(111)-oriented Si slab with each top Si atom singly terminated by H, recoil ejection of H from the surface, kick along the outward normal to the H atom, which has 1 H-Si bond to the surface and is outermost, 1.15 nm² cell at 0 K / PBEsol on r²SCAN geometries (remark: the same calculation in r2SCAN missed its lab check on differences between elements' cohesive energies) / frozen-atom removal energy (to take neutral H far away with every atom frozen) 3.51 eV
bare α-quartz SiO2(0001), closed by siloxane bridges, recoil ejection of O from the surface, kick 50° from the outward normal at a random open azimuth to the O atom, which has 2 O-Si bonds to the surface and is outermost, 1.44 nm² cell at 0 K / HSE06 on r²SCAN geometries (remark: not checked against measurements) / frozen-atom removal energy (to take neutral O far away with every atom frozen) 8.78 eV